Simulation summary

| Crystal | Case | Theory | Remark | Adsorption energy E_ads (negative = exothermic) [eV] |
|---|---|---|---|---|
| RuCp2 adsorbed on GaAs(100)-(2×2), ending in As-S pairs | molecular adsorbate, areal density 0.78 nm⁻² | rev-vdW-DF2//r²SCAN+rVV10 | not checked against measurements | -0.59 |